DFT results

Within DFT-HSE06, CaMgGe [P4/nmm, No. 129] is found to have a calculated smallest direct gap of 0.554 eV, a shear modulus (Hill average) of 38.57 GPa, a Young's modulus (Hill average) of 91.47 GPa, an elastic constant C11 of 110.8 GPa, an elastic constant C12 of 6.93 GPa and an elastic constant C13 of 27.93 GPa.